Simulation summary

WC run on Magnéli phase Ti5O9 finished: DOS near EF (about ±0.4 eV) = 0.547 states/eV per atom, spin polarisation of the electronic states near the Fermi level = 19.81 %, highest spin moment of any atom = 0.403 μB
vdW-DF2 run on Rh2NiZn4 (No. 139), Ga_Zn defect, 1 in every 16 substituted finished: DOS near EF (about ±0.4 eV) = 0.257 states/eV per atom